Calculated properties

Compound; Case; Method; Remark; Result
hydroxylated SiO2(101) in the α-cristobalite phase with 4.9 single (Q³) silanol sites per nm²; bis(ethylbenzene)molybdenum adsorbed, 1.63 nm² periodic slab model; transition-state theory on ωB97M-V//r2SCAN+rVV10; not checked against measurements; "k_B T² d ln k_des/dT for molecular desorption at 250 °C 0.97 eV; log10 of the molecular desorption rate constant in s⁻¹ at 150 °C 6.3; log10 of the molecular desorption rate constant in s⁻¹ at 250 °C 8.5; log10 of the molecular desorption rate constant in s⁻¹ at 350 °C 10.0; log10 of the molecular desorption rate constant in s⁻¹ at 450 °C 11.1"
Ru(0001) (clean surface); "reaction [C4H9S]* + Ru(acac)3 → acac* + [C4H9S]Ru(acac)2 (Ru(acac)3 = tris(acetylacetonato)ruthenium) at a full inhibitor layer of butanethiol (bound by BuSH → C4H9S* + ½ H2; 5.7 per nm²), A = 1.57 nm², P = 10 Pa"; transition-state theory on rev-vdW-DF2//r2SCAN+rVV10; "not checked against measurements; a surface atom is drawn up, over an unknown barrier; an inhibitor lifts off the surface, over an unknown barrier; from a constrained structure, not a true saddle; includes a rearrangement of the surface; its electronic state is in doubt; the final products' energy is unknown; the top may be a constrained point on the way into the layer; with estimated vibrations"; "log10(r_net / s⁻¹) per site at 150 °C, competing reactions neglected -86.8; log10(r_net / s⁻¹) per site at 250 °C, competing reactions neglected -71.6; log10(r_net / s⁻¹) per site at 350 °C, competing reactions neglected -61.2"
Cu(111) (clean surface); "reaction Ru(EtCp)2 → C14H17Ru* + H* (by C-H scission; Ru(EtCp)2 = bis(ethylcyclopentadienyl)ruthenium) at a full inhibitor layer of butyl(dimethylamino)dimethylsilane (bound by SiMe2(nBu)(NMe2) → SiC8H20N* + ½ H2; 1.3 per nm²), less one molecule per cell,, A = 1.48 nm², P = 10 Pa"; transition-state theory on optB88-vdW//r2SCAN+rVV10; "not checked against measurements; an unconfirmed saddle; assumes that the H is carried off; the inhibitors move aside, over an unknown barrier; with estimated vibrations"; "log10(r_net / s⁻¹) per site at 150 °C, competing reactions neglected -4.8; log10(r_net / s⁻¹) per site at 250 °C, competing reactions neglected -4.0; log10(r_net / s⁻¹) per site at 350 °C, competing reactions neglected -3.4"
OH-terminated amorphous HfO2 (6.7 OH nm⁻²); "reaction C8H11O2Si* + H2O → C8H12O3Si + H* at a full inhibitor layer of trimethoxy(phenyl)silane (bound by SiPh(OMe)3 + H* → SiC8H11O2* + CH4O; 2.5 per nm²), A = 1.19 nm², P = 10 Pa"; transition-state theory on HSE06-D3(BJ)//r2SCAN+rVV10; "r2SCAN+rVV10 missed its lab check on layers' densities and losses; a higher saddle may lie on the way; one patch of a glass that a learned potential made; the loss may only thin the layer; with estimated vibrations"; "log10(r_net / s⁻¹) per site at 150 °C, competing reactions neglected -8.5; log10(r_net / s⁻¹) per site at 250 °C, competing reactions neglected -6.3; log10(r_net / s⁻¹) per site at 350 °C, competing reactions neglected -4.7; log10(r_net / s⁻¹) per site at 450 °C, competing reactions neglected -3.6"
TiN(100) (clean surface); "reaction Mo(CO)6 → Mo(CO)5* + CO* at a full inhibitor layer of bis(dimethylamino)dimethylsilane (bound by SiMe2(NMe2)2 → SiC4H12N* + C2H6N*; 1.1 per nm²), less one molecule per cell,, 1.78 nm² periodic slab model"; r2SCAN+rVV10; "not checked against measurements; from a constrained structure, not a true saddle; its electronic state is in doubt"; "E_TS − E(separated reactants) -1.57 eV; E_TS − E_IS, with the adsorbed state as initial state (IS) 0.24 eV; transition-state energy difference between the inhibited and uninhibited surfaces (inhibited − uninhibited, each at its best site) -0.48 eV"
W(110) (clean surface); "reaction [C2H5O]* + HfI4 → I* + [C2H5O]HfI3 at a full inhibitor layer of ethanol (bound by EtOH → C2H5O* + ½ H2; 6.7 per nm²), 1.48 nm² periodic slab model"; optB88-vdW//r2SCAN+rVV10; "not checked against measurements; a lower path may exist; from a constrained structure, not a true saddle; the top may be a constrained point on the way into the layer"; E_TS − E(separated reactants) 0.40 eV